Calculated properties

At the optB86b-vdW level, a 5-layer stack of InSe in AbbA BccB CaaC BccB AbbA stacking (bottom-up stacking notation, uppercase anions) (remark: not checked against measurements; sensitive to the choice of valence shells) shows a van der Waals gap between the facing atomic planes of layers 1 and 2 from the bottom of 3.010 Å, a van der Waals gap between the facing atomic planes of layers 2 and 3 from the bottom of 3.007 Å, a van der Waals gap between the facing atomic planes of layers 3 and 4 from the bottom of 3.007 Å and a van der Waals gap between the facing atomic planes of layers 4 and 5 from the bottom of 3.010 Å. At the rev-vdW-DF2 level, MoSe₂, 5 layers, AbA/CaC/BcB/CaC/AbA stacking (bottom-up stacking notation, uppercase anions) (remark: not checked against measurements; sensitive to the choice of valence shells) shows a van der Waals gap between the facing atomic planes of layers 1 and 2 from the bottom of 3.155 Å, a van der Waals gap between the facing atomic planes of layers 2 and 3 from the bottom of 3.156 Å, a van der Waals gap between the facing atomic planes of layers 3 and 4 from the bottom of 3.156 Å and a van der Waals gap between the facing atomic planes of layers 4 and 5 from the bottom of 3.155 Å.